Computed values

| compound | symmetry | system | method | remark | result |
|---|---|---|---|---|---|
| gaseous HfCl3(NH3) | - | name: amminetrichlorohafnium | ωB97M-V//ωB97X-D3(BJ) | - | Hf 5d character of the orbital vacated on vertical ionization 63 %; Hf 6s character of the orbital vacated on vertical ionization 22 %; Cl 3p character of the orbital vacated on vertical ionization 4 %; fraction of the vertically ionized orbital outside the occupied free-atom shells 8 %; √⟨r²⟩ of the orbital emptied upon vertical ionization 1.7 Å |
| Mo/Mo(110), single adatom at a close-packed step with alternating Mo and Mg edge atoms | - | - | transition-state theory on r²SCAN+rVV10 | this method missed its lab check on barriers; the adatom is metastable, as it's lower once it enters or rearranges the surface; the slab's magnetism may be an artefact; the added element's arrangement is assumed | jump rate per path parallel to the step at its foot, 25 °C 9.9e-05 s⁻¹; jump rate per path parallel to the step at its foot, 100 °C 0.18 s⁻¹; jump rate per path parallel to the step at its foot, 250 °C 970 s⁻¹; jump rate per path parallel to the step at its foot, 400 °C 110000 s⁻¹ |
| gas-phase dissociation Mg(NH2)(OiPr)⁻ → Mg(NH2)⁻ + OiPr | - | - | ωB97M-V//ωB97X-D3(BJ) | not checked against measurements | dissociation energy D_0 3.33 eV |
| t-Hf₀.₂₅Zr₀.₇₅O₂:Sr (P42/nmc) with 3.12% Sr on the cation sublattice and 1.56% charge-compensating V_O on the O sublattice | - | stress-free, one quasi-random Zr24Hf7SrO63 cell | hybrid DFT (HSE06) | the same calculation in r2SCAN+rVV10 missed its lab check; the tetragonal cell is distorted, and is tetragonal only on average | mean strain-clamped static permittivity, electronic plus ionic 55.4; smallest principal component of the clamped static dielectric tensor 20.9; second-largest principal static permittivity at constant strain 43.6; maximum principal static dielectric constant, strain-clamped 101.7 |
| gaseous In(C5Me5)Me2 | - | name: dimethyl(pentamethylcyclopentadienyl)indium | ωB97M-V//ωB97X-D3(BJ) | not checked against measurements | vertical ionization energy 7.02 eV; AIE 6.50 eV; AEA (anion rearranges) 0.50 eV; anion VDE (rearranged anion structure) 1.41 eV |
| CuAu-I ordered As₂GaIn | No. 115 | platinum replacing gallium (Pt_Ga), net spin 1 μB at charge 0 and 0 μB at charge -1 | HISS | such barriers missed their lab check, and real ones can be far lower | height of the crossing point above the initial-state minimum in the configuration coordinate diagram, electron capture at q = 0 0.09 eV; Marcus barrier for electron capture in charge state 0 0.04 eV; Marcus hole-capture barrier, q = -1 0.22 eV |
| non-crystalline InGaZnO₄ carrying 6.9 OH per nm² of surface | - | Cl atom (in AlClHO; bonded to Al) of the adsorbed product of the step O-AlCl2* + H2O → O-AlCl(OH)* + HCl (earlier: AlCl3 monomer binds at O-H and loses Cl as HCl), coverage 0.86 per nm² | r²SCAN ΔSCF on r²SCAN+rVV10 geometries | not checked against measurements; one small patch, and a learned potential made the glass; the surface is metastable, as it has a lower form; the product may have lower forms | ΔE_B(Cl 2p3/2) relative to Al-bonded Cl in AlCl₃ gas -2.88 eV; Cl 2p3/2 binding-energy shift excluding final-state relaxation, relative to Cl bound to Al in gaseous AlCl₃ -2.04 eV; final-state component ΔE_final of the Cl 2p3/2 shift from Cl bonded to Al in AlCl₃ gas -0.84 eV |
| gas-phase dissociative electron attachment e⁻ + YMe2 → YMe + CH3⁻ | - | - | PBE0-D3(BJ)//ωB97X-D3(BJ) | not checked against measurements | reaction threshold energy from thermochemistry at 0 K 2.61 eV |
| bare (111) face of copper | - | reaction Hf(NMe2)4 → Hf(NMe2)3* + NMe2* (Hf(NMe2)4 = tetrakis(dimethylamido)hafnium) at a full inhibitor layer of methanethiol (bound by MeSH → CH3S* + ½ H2; 6.1 per nm²), 1.48 nm² cell | r²SCAN+rVV10 | not checked against measurements; a product has no bond to the surface, and might desorb; a surface atom is drawn up, over an unknown barrier; other bonds change too | energy change of reaction from isolated reactants to adsorbed products 1.27 eV |
| SiCl₂CH₃ on Ni-terminated δ-Ni₂Si(100), axes b < a < c | - | - | rev-vdW-DF2 | - | total net Bader charge summed over the adsorbate atoms -0.04 e; change in work function due to adsorption of one adsorbate per 1.05 nm² -0.08 eV; largest harmonic frequency of the adsorbed species 3038 1/cm |
| first transition state in the aqueous cleavage of the Si-H bond of SiH(SiH3)2-H (a cluster model of silicon) by HF2⁻ | - | no further explicit waters, etchant at 1 mol/L, associative path; at this point: Si-F forms | ωB97M-V/SMD//B3LYP-D4 | - | Si-H Wiberg bond order (bond to the leaving group) 0.90; partial charge on the central Si from IAO population analysis 0.48 e; IAO partial charge of the leaving hydrogen atom -0.17 e; Wiberg bond index (WBI) for the incipient Si–F bond 0.31 |
| reaction Ru(CH2CHCH2)(cod)* → Ru(cod)* + CH2CHCH2* on Ru(0001) | - | cod: 1,5-cyclooctadiene | harmonic transition-state theory on rev-vdW-DF2 | this method missed its lab check on barriers; the saddle has no imaginary mode on a rigid slab | log10 of the forward rate constant in s⁻¹ at 200 °C 11.2; log10 of the forward rate constant in s⁻¹ at 300 °C 11.7; log10 of the forward rate constant in s⁻¹ at 400 °C 12.0; lg(k_rev/s⁻¹) at 300 °C, site-normalised, unit coverages 9.0 |